Calculations on the MgZr2Ir3(101) surface [P4/mmm, no. 123] (12.4 Å thick) with PET-OMat-S (machine-learned potential) yield a surface energy of 1.98 J/m². With EAM (force field), we obtain for the (101) surface of Ti5WCo4 [P4/mmm] (11.8 Å film) a surface energy of 1.99 J/m². Calculations on the Nb4Ir5Zn(110) surface [P4/mmm, no. 123] (8.1 Å thick) with DFT (PBEsol) yield a surface energy of 2.89 J/m². Calculations on the Rb2NaIrCl6(11-20) surface [P-3m1, no. 164] (7.0 Å thick) with PET-OMAD-S+D3(BJ) (machine-learned potential) yield a surface energy of 0.31 J/m².